First-principles data

6R-TaS₂ by r²SCAN+rVV10 => bulk modulus B 54 GPa